DFT results

rhombohedral AgPt4 (R-3m) was studied in EAM (force field), where its frequency of the lowest Γ-point optical mode (negative values denote imaginary frequencies) equals 38.85 cm⁻¹.
Within PET-OMAD-S (machine-learned potential), hexagonal Zn4CuIrSi2 (P-6m2) is found to have a frequency of the lowest Γ-point optical mode (negative values denote imaginary frequencies) of 64.99 cm⁻¹.
TiHfTaGe6 (P2) (at 4.5 GPa) was studied in MACE-MPA-0 (machine-learned potential), where its frequency of the lowest Γ-point optical mode (negative values denote imaginary frequencies) equals 97.87 cm⁻¹.
Within DFT-PBEsol, orthorhombic CuLaS2 (Pmma) is found to have a frequency of the lowest Γ-point optical mode (negative values denote imaginary frequencies) of 26.77 cm⁻¹.
Within DFT-r2SCAN, LaNiCuGa (R3m) (+3% uniaxial strain along [1-100], other dimensions held) is found to have a frequency of the lowest Γ-point optical mode (negative values denote imaginary frequencies) of 78.45 cm⁻¹.
Within r2SCAN+D3(BJ), CaBiO2Cl (P21/m) is found to have a frequency of the lowest Γ-point optical mode (negative values denote imaginary frequencies) of 74.54 cm⁻¹, a mean high-frequency relative permittivity of 3.829 and a n_∞ (orientational average) of 1.957.
Within DFT-r2SCAN, rhombohedral Pb3SiO6 (R-3) is found to have a frequency of the lowest Γ-point optical mode (negative values denote imaginary frequencies) of 78.80 cm⁻¹, a mean high-frequency relative permittivity of 7.257 and a n_∞ (orientational average) of 2.694.
Within DFT-PBEsol, rhombohedral Zr3BN (R32) is found to have a frequency of the lowest Γ-point optical mode (negative values denote imaginary frequencies) of 118.5 cm⁻¹, a ρ_ph(300 K) in the ab plane of 109.0 uOhm cm, a phonon resistivity ρ_ph parallel to c at T = 300 K of 67.80 uOhm cm, a λ_e-ph of 0.512 and an electronic mean free path ℓ at 300 K of 2.678 nm.